Q: What does HSE06 + spin-orbit coupling give for electron carriers in ordered Ba1.5Sr0.5SnO3 (space group P-3m1)?
A: The highest power factor over relaxation time (300 K) is 9.2 ×10¹⁰ W/(m K² s), the highest power factor over relaxation time (600 K) is 31 ×10¹⁰ W/(m K² s) and the highest power factor over relaxation time (900 K) is 51 ×10¹⁰ W/(m K² s).

Q: What does HSE06 + spin-orbit coupling give for p-type carriers in Ba5OSe4 (space group I4)?
A: The highest power factor over relaxation time (with a coefficient of at least 100 microvolt per K, 300 K) is 12 ×10¹⁰ W/(m K² s).

Task: estimate the r2SCAN + spin-orbit coupling result for electrons in half-Heusler HfIrSb (space group F-43m).
Answer: highest power factor over relaxation time (300 K) 14 ×10¹⁰ W/(m K² s), highest power factor over relaxation time (600 K) 45 ×10¹⁰ W/(m K² s) and highest power factor over relaxation time (900 K) 73 ×10¹⁰ W/(m K² s)

Q: What does HSE06 + spin-orbit coupling give for electrons in Ba2CdAs2 (space group Cmc21)?
A: The highest power factor over relaxation time (300 K) is 1.6 ×10¹⁰ W/(m K² s), the highest power factor over relaxation time (600 K) is 5.7 ×10¹⁰ W/(m K² s) and the highest power factor over relaxation time (900 K) is 12 ×10¹⁰ W/(m K² s).

Q: What does HSE06 + spin-orbit coupling give for electrons in Rb2PdC2 (space group P-3m1)?
A: The highest power factor over relaxation time (300 K) is 10 ×10¹⁰ W/(m K² s), the highest power factor over relaxation time (600 K) is 27 ×10¹⁰ W/(m K² s) and the highest power factor over relaxation time (900 K) is 42 ×10¹⁰ W/(m K² s).

Task: estimate the r2SCAN + spin-orbit coupling result for electron carriers in ordered Cd0.75Zn0.25Se (space group P-43m).
Answer: highest power factor over relaxation time (300 K) 1.3 ×10¹⁰ W/(m K² s), highest power factor over relaxation time (600 K) 3.5 ×10¹⁰ W/(m K² s) and highest power factor over relaxation time (900 K) 6.3 ×10¹⁰ W/(m K² s)

Task: estimate the r2SCAN + spin-orbit coupling result for electron carriers in ScInS2 (space group R3m) (remark: The undoped crystal's own electrons and holes change the coefficient by 10 μV/K or more up to 10¹⁸ per cm³ at 600 K and up to 10¹⁹ at 900 K, and the second set's often at heavier doping and lower temperature too. Those values hang on the gap, and on giving electrons and holes the same relaxation time. r2SCAN usually makes a gap too narrow. HSE06 gives these bands a gap of 0.88 eV).
Answer: highest power factor over relaxation time (300 K) 14 ×10¹⁰ W/(m K² s), highest power factor over relaxation time (600 K) 41 ×10¹⁰ W/(m K² s) and highest power factor over relaxation time (900 K) 68 ×10¹⁰ W/(m K² s)

Task: estimate the r2SCAN + spin-orbit coupling result for electron carriers in BaTaO2N (barium tantalum oxynitride) (space group P4/mmm) (remark: The undoped crystal's own electrons and holes change the coefficient by 10 μV/K or more up to 10¹⁹ per cm³ at 900 K, and the second set's often at heavier doping and lower temperature too. Those values hang on the gap, and on giving electrons and holes the same relaxation time. r2SCAN usually makes a gap too narrow. HSE06 gives these bands a gap of 1.43 eV).
Answer: highest power factor over relaxation time (with a coefficient of at least 100 microvolt per K, 300 K) 6.0 ×10¹⁰ W/(m K² s) and highest power factor over relaxation time (with a coefficient of at least 100 microvolt per K, 600 K) 33 ×10¹⁰ W/(m K² s)

Q: What does HSE06 + spin-orbit coupling give for p-type carriers in β-molybdenum disilicide?
A: The highest power factor over relaxation time (300 K) is 8.7 ×10¹⁰ W/(m K² s), the highest power factor over relaxation time (600 K) is 25 ×10¹⁰ W/(m K² s) and the highest power factor over relaxation time (900 K) is 49 ×10¹⁰ W/(m K² s).

Q: What does r2SCAN + spin-orbit coupling give for electron carriers in 3R-tungsten disulfide (space group R3m) (remark: The undoped crystal's own electrons and holes change the coefficient by 10 μV/K or more up to 10¹⁸ per cm³ at 900 K, and the second set's often at heavier doping and lower temperature too. Those values hang on the gap, and on giving electrons and holes the same relaxation time. r2SCAN usually makes a gap too narrow. HSE06 gives these bands a gap of 1.45 eV)?
A: The highest power factor over relaxation time (with a coefficient of at least 100 microvolt per K, 300 K) is 12 ×10¹⁰ W/(m K² s).

Q: What does r2SCAN + spin-orbit coupling give for p-type carriers in Ba3Sb2O6 (space group P-1) (remark: The holes are so heavy that they may hop rather than move in bands, which the calculation assumes)?
A: The highest power factor over relaxation time (300 K) is 2.2 ×10¹⁰ W/(m K² s), the highest power factor over relaxation time (600 K) is 1.5 ×10¹⁰ W/(m K² s) and the highest power factor over relaxation time (900 K) is 1.4 ×10¹⁰ W/(m K² s).

Task: estimate the HSE06 + spin-orbit coupling result for electrons in CsAlF4·2H2O (space group C2/c).
Answer: highest power factor over relaxation time (300 K) 3.0 ×10¹⁰ W/(m K² s), highest power factor over relaxation time (600 K) 8.2 ×10¹⁰ W/(m K² s) and highest power factor over relaxation time (900 K) 15 ×10¹⁰ W/(m K² s)